First-principles data

HISS gives Ir2SbAsTe2 [Pm, #6] an E_mix (ref. IrAsTe and IrSbTe, both Pmn21) of 27.21 meV per atom.